DFT results

At the DFT-HSE06 level, NaAgMgF4 (Imma) shows a theoretical minimum direct energy gap of 4.17 eV and a theoretical E_gap with SO coupling of 4.08 eV.
At the DFT-r2SCAN level, calcium nitride chloride (R-3m, #166) shows an effective mass of electrons of 0.60 mₑ.
According to DFT-r2SCAN, Zr11Sb18 (I-42d, #122) has an absorptive part of the interband relative permittivity at 0.5 eV of 63, an absorptive part of the interband relative permittivity at 0.75 eV of 41, an absorptive part of the interband relative permittivity at 1 eV of 30, an absorptive part of the interband relative permittivity at 1.25 eV of 20, an absorptive part of the interband relative permittivity at 1.5 eV of 19 and an absorptive part of the interband relative permittivity at 2 eV of 19.
According to DFT-HSE06, VMgKCl6 (C2/c, #15) has a largest absolute integrated magnetization in any V atomic sphere of 1.75 μ_B.